With r²SCAN, we obtain for W₂VN₃ (P6̄m2) (remark: doubtful) an intrinsic resistivity at 300 K of 23.8 μΩ-cm.

With r²SCAN, we obtain for ε-HfH₂ (I4/mmm) (+1.6% equibiaxial strain in (001)) an intrinsic resistivity at 300 K of 11.6 μΩ-cm.